Computed values

PBEsol ΔSCF on r2SCAN+rVV10 geometries predicts that a surface Hf atom (bonded to 6 O, and to S of the adsorbate; 1.1 Å below the adsorbate-free surface's top heavy atom) beside intact adsorbed EtSH on bare m-HfO$_{2}$($\bar{1}$11) surface (0.76 nm⁻² coverage) (remark: its lab check passed, but had no case like this; its calibration, in a metal, may not carry over; at best metastable, as a reacted form is lower; less sure for a transition metal in a compound) has a binding energy E$_{b}$ of the hafnium 4f7/2 level with respect to the vacuum level of the surface without adsorbates (calibrated to one measured line) of 21.38 eV.